First-principles data

Formula & System & Theory & Remark & Result \\
\hline
monoclinic HfO2 & (Cu_i–La_Hf) defect complex, charge -1, spin 1/2, about C1 symmetry, nucleus: Hf with 7 O at 2.03 to 2.29 Å, 4.31 Å from the atom with the most spin & DFT-HSE06 & hardly checked against measurements for such a metal; this charge is never the stable one; the orbital term is left out, and may be large; the isotropic part lacks core polarization & ¹⁷⁷Hf Fermi contact hyperfine interaction 46.8 MHz; axial part (A∥ − A_iso)/2 of the ¹⁷⁷Hf hyperfine tensor 1.44 MHz \\
Mo(110)-(2×1)-O with O in threefold hollows at half-monolayer coverage & band of the in-plane vibration of H bonded to three Mo (mixed with the up-and-down vibration of H bonded to three Mo; the higher in wavenumber of 2 such; one mode per cell) at the reacting site after the step H2S → SH* + H* (H2S dissociates at a bond to H), 1.1 nm² cell & DFT-PBEsol & not checked against measurements; the product may have lower forms & IIR per cell (E ⊥ surface) 0.6 km/mol \\
elementary step Al(CH3)2BrCl(ads) + ZrBr3(ads) → Zr(CH3)Br3(ads) + Al(CH3)BrCl(ads) on Al-terminated D0_23 ZrAl3(110) & - & harmonic transition-state theory on rev-vdW-DF2 & this method missed its lab check on barriers; further bonds break past the saddle & log10 k_fwd (s⁻¹ per site, unit coverages) at 200 °C -2.0; log10 k_fwd (s⁻¹ per site, unit coverages) at 300 °C 0.5; log10 k_fwd (s⁻¹ per site, unit coverages) at 400 °C 2.2; common logarithm of the rate constant of the back reaction in s⁻¹ per site, at 300 °C and unit coverages -6.4 \\
diamond(111) with one H on each top C atom & etch step (*C)3CH + HF(g) → (*C)3CF + H2(g) (HF replacing H), 0.88 nm² cell & RPBE//r2SCAN+rVV10 & not checked against measurements & adsorption energy E_ads before reaction (negative = exothermic) 0.04 eV; E(separated products) − E(separated reactants) 0.84 eV; reaction energy ΔEr (free reactants to adsorbed products, desorption excluded) 0.86 eV; energy required to desorb the volatile reaction product -0.02 eV \\
additional niobium atom in the amorphous Mo2C matrix & relaxed from the largest voids, mean over sites & DFT-r2SCAN & not checked against measurements; a learned potential made the glass & solution energy relative to bulk Nb 0.50 eV \\
amorphous indium gallium zinc oxide with an atomic ratio of In:Ga:Zn = 3:2:1 & Ga atom (bonded to 4 O at 1.86 to 1.91 Å), defect-free, quenched sample 5 & DFT-r2SCAN & such values missed their lab check; a learned potential made the glass & quadrupole interaction constant C_Q of the ⁷¹Ga nucleus 12.9 MHz; ηQ 0.73 \\
fluorinated anatase TiO2(001), with 4.7 terminal F per nm² & etch step HCl(g) → Cl (on 1 Ti) + H (on 1 O), with the surface's Ti-F formed (HCl splitting its H-Cl bond, starting over Ti and O), 1.28 nm² cell & r2SCAN+rVV10 & not checked against measurements & barrier height measured from the adsorbed state 0.16 eV; transition state energy with respect to the separated reactants -0.11 eV; energy barrier for the back reaction 0.57 eV; overall energy barrier (largest energy rise from any state to any later state) 0.16 eV \\
gas-phase dissociative ionization e⁻ + FeCpMe(CO)2 → FeCpMe(CO) + CO⁺ + 2 e⁻ & - & PBE0-D3(BJ)//ωB97X-D3(BJ) & not checked against measurements & thermochemical threshold at 0 K 15.27 eV \\